Computed values

According to r²SCAN, β-elemental tin (+4.5% shear strain between [110] and [001]) has a density of electronic states g(E) within roughly 0.2 eV on either side of the Fermi level of 0.447 states/eV per atom, an average Fermi velocity of 13.12 10⁵ m/s, an energy relative to the unstrained structure of 4.195 meV per atom and a shear stress of 1.128 GPa.
According to GGA-PBEsol, ordered W0.6Mo0.4Ru (P4/mmm) has a density of electronic states g(E) within roughly 0.2 eV on either side of the Fermi level of 0.977 states/eV per atom, a Voigt–Reuss–Hill shear modulus of 135.1 GPa, a Hill-averaged Young's modulus of 355.1 GPa, an elastic constant C11 of 556.8 GPa, an elastic constant C12 of 136.1 GPa and an elastic constant C13 of 257.9 GPa.
According to r²SCAN, La4IrSeS2 (P2/m) (-1.2% uniaxial strain along [001]) has a density of electronic states g(E) within roughly 0.2 eV on either side of the Fermi level of 0.733 states/eV per atom, an energy relative to the unstrained structure of 1.013 meV per atom and a uniaxial stress σ (positive in tension) of -0.938 GPa.
According to GGA-PBEsol, Zr2Pt6B (Fm-3m) (on the lattice of V2Pt6B) has a density of electronic states g(E) within roughly 0.2 eV on either side of the Fermi level of 1.091 states/eV per atom, an elastic constant C11 of 397.3 GPa, an elastic constant C12 of 314.5 GPa and an elastic constant C44 of -323.5 GPa.
According to HISS, Ti2Fe2Ir2SnAl (P-4m2) has a density of electronic states g(E) within roughly 0.2 eV on either side of the Fermi level of 0.098 states/eV per atom and a spin polarization P close to the Fermi level of 99.71 %.
According to GGA-PBEsol, TaNiSi3 (Cmmm) (on the lattice of HfNiSi3) has a density of electronic states g(E) within roughly 0.2 eV on either side of the Fermi level of 0.485 states/eV per atom.
According to TASK, MgPt5Sn (P4/mmm) has a density of electronic states g(E) within roughly 0.2 eV on either side of the Fermi level of 0.593 states/eV per atom.
According to LDA (VWN), Mg4Au3In (P4/mmm) has a density of electronic states g(E) within roughly 0.2 eV on either side of the Fermi level of 0.307 states/eV per atom.
At the BLYP level, PtCu5Al4 (P3m1) (-1.2% biaxial strain in the (0001) plane) (remark: doubtful) shows a density of electronic states g(E) within roughly 0.2 eV on either side of the Fermi level of 0.287 states/eV per atom.
At the r²SCAN+SOC level, CoCu5 (C2/m) shows a density of electronic states g(E) within roughly 0.2 eV on either side of the Fermi level of 0.362 states/eV per atom, a highest spin moment of any atom of 1.839 μ_B and a largest magnitude of the atomic orbital moment μ_L of 0.070 μ_B.
According to AM05, Ru3Co3Ni2 (Immm) has a density of electronic states g(E) within roughly 0.2 eV on either side of the Fermi level of 1.438 states/eV per atom, a spin polarization P close to the Fermi level of -10.86 % and a highest spin moment of any atom of 0.880 μ_B.
At the LDA level, CoAg2CuIn2 (P3m1) shows a density of electronic states g(E) within roughly 0.2 eV on either side of the Fermi level of 0.721 states/eV per atom, a spin polarization P close to the Fermi level of -55.44 % and a highest spin moment of any atom of 1.027 μ_B.